Computed values

* clean W(110) compared with amorphous SiO₂ with an OH density of 4.1 nm⁻², initial uptake of tricarbonyl(trimethylenemethane)ruthenium after the inhibitor acetic acid (100 Pa; a layer with a one-molecule gap in each cell wherever it stays), P_prec = 10 Pa: transition-state theory on rev-vdW-DF2//r2SCAN+rVV10 (no better than guessing on published processes) (remark: this method missed its lab check on sticking probabilities; first steps on ideal surfaces, not a film's selectivity; one patch of a glass that a learned potential made; the limits are for a further step that takes 1 s or no time; the reference surface relaxed to a lower form; the slab has a lower form; this approach missed its lab check on selectivity; uptake on W(110) is rough) lower limit of log_10[R_uptake(W(110))/R_uptake(SiO₂)] at 150 °C -16.4, upper limit of log10(R_W(110)/R_SiO₂) for uptake at 150 °C -14.9